Q: What does HSE06 on r2SCAN geometries give for an H atom (neighbours In at 1.83 Å (which has 4 O), In at 2.16 Å (4 O), In at 2.21 Å (5 O); nearest O at 2.55 and 2.81 Å) at an O vacancy holding one H (charge +1; as H on metal; the missing O was bonded to 3 In; nearest metals In at 1.9 Å, In at 2.1 Å, In at 2.1 Å, Zn at 3.2 Å and Zn at 3.4 Å) in a-InGaZnO4 (low density, 4.75 g/cc) (remark: such values missed their lab check, which had only other elements; a learned potential made the glass)?
A: The quadrupole coupling C_Q of ²H is 0.047 MHz and the field-gradient asymmetry η is 0.67.

Q: What does transition-state theory on r2SCAN+rVV10 give for butanal adsorbed on methylated amorphous SiO2 (a model of SiOCH), with 2.8 Si-CH3 and 1.4 OH per nm² (1.45 nm² cell, gas at 10 Pa) (remark: not checked against measurements; one patch of a glass that a learned potential made; the slab may have a lower form)?
A: The log10 of the equilibrium fractional coverage by the intact molecule, ignoring reactions (250 °C) is -5.9.